First-principles data

Ni₇Sb (space group Fm3̄m, cubic) was studied in PBEsol+DMFT, where its largest long-lived d-shell local moment in the paramagnetic state equals 0.323 μB, its largest instantaneous d-shell moment m_inst equals 1.044 μB and its quasi-particle mass in units of the bare band mass equals 2.007.
VPt3Se6Te2 (space group P3m1) (+2% uniaxial strain along [11-20], other dimensions held) was studied in PBEsol+DMFT, where its largest long-lived d-shell local moment in the paramagnetic state equals 2.094 μB and its largest instantaneous d-shell moment m_inst equals 2.499 μB.
Ta₂Cr (space group I4/mmm, tetragonal) was studied in PBEsol+DMFT, where its largest long-lived d-shell local moment in the paramagnetic state equals 0.317 μB, its largest instantaneous d-shell moment m_inst equals 1.870 μB and its quasi-particle mass in units of the bare band mass equals 1.175.
NbPt3 (space group I4/mmm) (-1.2% biaxial strain in the (001) plane) was studied in PBEsol+DMFT, where its largest long-lived d-shell local moment in the paramagnetic state equals 0.102 μB, its largest instantaneous d-shell moment m_inst equals 1.707 μB and its quasi-particle mass in units of the bare band mass equals 1.061.
Within PBEsol+DMFT, HfVSb (space group I4/mmm) (+1% biaxial strain in the (110) plane, other dimensions held) is found to have a largest long-lived d-shell local moment in the paramagnetic state of 0.264 μB, a largest instantaneous d-shell moment m_inst of 1.861 μB and a quasi-particle mass in units of the bare band mass of 1.236.
Within PBEsol+DMFT, C₁₆Co₂F₂₄S₈ (space group P1̄, triclinic) is found to have a largest long-lived d-shell local moment in the paramagnetic state of 0.066 μB and a largest instantaneous d-shell moment m_inst of 1.304 μB.
Pd₄Cu₅ (space group I4/mmm, tetragonal) was studied in PBEsol+DMFT, where its largest long-lived d-shell local moment in the paramagnetic state equals 0.017 μB, its largest instantaneous d-shell moment m_inst equals 0.589 μB and its quasi-particle mass in units of the bare band mass equals 1.020.
MnPd₅As (space group P4/mmm, tetragonal) ((001) in-plane biaxial strain of -3%) was studied in PBEsol+DMFT (remark: not the ground state), where its largest long-lived d-shell local moment in the paramagnetic state equals 4.160 μB and its largest instantaneous d-shell moment m_inst equals 4.232 μB.
TaNiP (space group Pnma, orthorhombic) was studied in PBEsol+DMFT, where its largest long-lived d-shell local moment in the paramagnetic state equals 0.000 μB, its largest instantaneous d-shell moment m_inst equals 0.982 μB and its quasi-particle mass in units of the bare band mass equals 1.075.
Within PBEsol+DMFT, NbMnSb (space group P4/nmm, tetragonal) is found to have a largest long-lived d-shell local moment in the paramagnetic state of 0.505 μB, a largest instantaneous d-shell moment m_inst of 2.039 μB and a quasi-particle mass in units of the bare band mass of 1.427.
Within PBEsol+DMFT, Sc4FeCo (space group P4/mmm) is found to have a largest long-lived d-shell local moment in the paramagnetic state of 0.400 μB, a largest instantaneous d-shell moment m_inst of 1.641 μB and a quasi-particle mass in units of the bare band mass of 1.326.